* spinel Ni2CoO4 [Fd-3m]: r²SCAN ΔH$_f$ -1.23 eV atom⁻¹
* Na$_2$Mg$_3$SnS$_6$ [C2/m]: HSE average volume per atom 19.1 Å³ per atom
* Tl2HgSiSe4 [I-42m]: HSE calculated electronic band gap 1.32 eV
* Mg2NiNb2O8 [C2/c]: r²SCAN bulk modulus K 158 GPa
* Ruddlesden-Popper Sr$_3$Fe$_2$O$_6$: HSE calculated direct band gap 3.56 eV, calculated E$_g$^SOC 3.25 eV
* ordered In$_{0.5}$Ga$_{0.5}$O [R32]: r²SCAN magnetization M 0.00 Bohr magnetons per atom
* Zn$_{15}$BO$_{16}$ [Cm]: r²SCANh magnetization M 0.00 Bohr magnetons per atom
* polar orthorhombic ZrO$_2$: r²SCAN separation between the STH level and the top of the valence band 1.51 eV, hole self-trapping energy 0.52 eV